Computed values

[r2SCAN] amorphous InGaZnO4 (cooled at 3 K/ps), In atom (bonded to 6 O; 3.69 Å from the defect) at interstitial H (charge -1; as H on metal; nearest metals Zn at 1.7 Å, Zn at 1.9 Å, In at 2.2 Å, Ga at 2.7 Å and Ga at 3.1 Å) (remark: such values missed their lab check, which had only other elements; a learned potential made the glass; usually not the lowest form at this charge; includes a lasting rearrangement of the glass): C_Q (e²qQ/h) of ¹¹⁵In = -147 MHz, quadrupolar asymmetry = 0.26
[r2SCAN on r2SCAN+rVV10 geometries] amorphous HfO2 with 6.7 OH per nm², surface Hf atom (bonded to 6 O, and to N of the adsorbate; 3.1 Å below the adsorbate-free surface's top heavy atom) beside intact adsorbed benzotriazole, coverage 0.84 per nm² (remark: one small patch, and a learned potential made the glass): initial-state Bader charge of Hf (no core hole) = 2.65 e, QTAIM charge of Hf in the presence of the core hole, including the hole's charge = 2.80 e
[r2SCAN] amorphous In-Ga oxide (In:Ga = 3:1), O atom (bonded to 4 In; 3.67 Å from the defect) at an O vacancy holding one H (charge +1; as H on metal; the missing O was bonded to 3 In and 1 Ga; nearest metals In at 2.0 Å, In at 2.2 Å, In at 2.3 Å, Ga at 2.9 Å and In at 3.7 Å) (remark: such values missed their lab check; a learned potential made the glass; the sign means little, as η is near 1): oxygen-17 quadrupolar coupling C_Q = -1.69 MHz, quadrupolar asymmetry = 0.93
[r2SCAN ΔSCF] quartz (silicon dioxide) in P3_221, V_{O}–P_{Si} complex, charge -1, atom: Si with 4 O at 1.63 to 1.88 Å and 1 P at 2.33 Å, 1.2 Å from the defect (remark: such values missed their lab check; the frozen core may make Si's shifts 10 to 20% too large): Si 2p XPS chemical shift relative to the defect-free host = -1.82 eV, Si 2p BE shift due to initial-state effects, relative to the perfect lattice = -1.06 eV, ΔEB(Si 2p) due to final-state effects (vs. the pristine host) = -0.76 eV
[PBE0-D3(BJ)//ωB97X-D3(BJ)] the gas-phase ligand exchange SnCl4 + SiH3N(CH3)2 → Sn(N(CH3)2)Cl3 + SiH3Cl (remark: not checked against measurements): ΔH_rxn at 298 K = 21.1 kJ mol⁻¹
[r2SCAN+rVV10] oxygen-deficient Sc-doped rutile TiO2 (2 Ti-site Sc and 1 O vacancy in 8 f.u.), lowest-energy ordering sampled, (110) thin film, biaxial misfit strain of -2%, Imm2 structure, undistorted rutile axes labeled so that a ≤ b (remark: this method missed its lab check; for one orientation of the dopants; r2SCAN+rVV10 missed a lab check of how strain shifts anatase's soft mode; undoped rutile TiO2 comes out much too soft): soft-mode frequency along the a axis = 275 cm^-1, soft-mode frequency (E ∥ b) = 275 cm^-1, soft TO mode frequency for E ∥ c = 275 cm^-1, proportion of the ionic dielectric response along a arising from the soft phonon = 0.24, soft-mode fraction of the ionic dielectric tensor component ε_ion,bb = 0.24, c-axis soft-mode contribution normalized to the c-axis ionic dielectric constant = 0.19
[r2SCAN+rVV10] dimethylaluminum chloride (DMAC) adsorbed on F-terminated Si(111) with one F per outermost Si atom, adsorbed as the whole molecule, 0.87 per square nanometre (remark: an idealized termination; at best metastable, as a reacted form is lower in r2SCAN+rVV10): shortest Al(adsorbate)-F(surface) bond length = 2.03 Å, largest change in d(Al–Cl) from the free to the adsorbed molecule = 0.062 Å
[optB88-vdW//rev-vdW-DF2] adsorbed MoF2 on Mo(110) with preadsorbed I at 6.2 atoms/nm², in-plane cell area 1.12 nm² (remark: the same calculation in rev-vdW-DF2 missed its lab check on clean surfaces): formation energy, ΔE_form, using solid Mo, HF gas and H2 gas as references = -0.82 eV, change in adsorbate binding energy from the clean surface (positive = weakened, negative = strengthened) = 1.35 eV
[r2SCAN ΔSCF on r2SCAN+rVV10 geometries] clean monoclinic ZrO2(-111) surface, C atom (in CHO2; bonded to H and 2 O) of reacted HCOOH (split into CHO2 (on Zr) and H (on O)), coverage 0.75 × 10¹⁴ cm⁻² (remark: not checked against measurements; other products may be lower): initial-state part of the C 1s shift (relative to C bonded to H and 2 O in gaseous HCOOH) = 0.44 eV
[CCSD(T)//ωB97X-D3(BJ)] gaseous Ru(CO)(NH3), name: ammine(carbonyl)ruthenium (remark: not checked against measurements; a ground state's spin is unsure): adiabatic IP = 6.61 eV
[transition-state theory on r2SCAN+rVV10] clean (0001) surface of Ru, reaction MoO2Cl* → MoO2* + Cl* (further dissociation; following MoO2Cl2 → MoO2Cl* + Cl*; the grafted Mo is bonded to three Ru of the surface), A = 1.01 nm² per surface cell (remark: not checked against measurements; a higher saddle may lie on the way): decadic logarithm of the kinetic constant for passing over the barrier, k in s⁻¹, at 100 °C = 4.8, decadic logarithm of the kinetic constant for passing over the barrier, k in s⁻¹, at 200 °C = 6.4, decadic logarithm of the kinetic constant for passing over the barrier, k in s⁻¹, at 300 °C = 7.3, decadic logarithm of the kinetic constant for passing over the barrier, k in s⁻¹, at 400 °C = 8.0
[PBEsol + Boltzmann transport with a constant mean free path] Li3Zn2Sn4 in P6_3/mmc, cell and coordinates from the r²SCAN meta-GGA (remark: the same calculation in r2SCAN missed its lab check): 1/(e·abs(mean RH)) at 295 K = 0.518 ×10²² cm⁻³, μ_Hall/ℓ (T = 295 K, MFP ℓ in nm) = 3.79 cm² V⁻¹ s⁻¹
[HSE06] α-aluminium oxide, F_{O}–C_{Al} complex, most stable geometry for each charge state (remark: not checked against measurements): relaxation volume ΔV_rel of the +1 charge state, Fermi energy at the valence band edge = 0.1 Å³, Ω_rel for q = +1 with EF at the conduction-band minimum = 8.4 Å³
[RPBE//PBE0-D3(BJ)] gas-phase reaction AlH2(dmap) → AlH2(CH3NCH2CH(CH3)O) + CH3, dmap: 1-dimethylamino-2-propoxide (remark: not checked against measurements): enthalpy of reaction at 298 K = 251.1 kJ mol⁻¹
[transition-state theory on r2SCAN+rVV10] bare copper(111), dicarbonyl(methylcyclopentadienyl)(nitrosyl)molybdenum adsorbed, surface cell area 0.88 nm², p = 10 Pa: log10 θeq of the intact molecule at 250 °C, neglecting reactions = -2.4
[a collision-limit estimate on PBE0-D3(BJ) with Lindemann falloff] gas-phase reaction ScBr3 → ScBr2 + Br (remark: not checked against measurements): upper bound on the rate constant as log10(k/s⁻¹), 300 °C, 100 Pa N2 = -24.5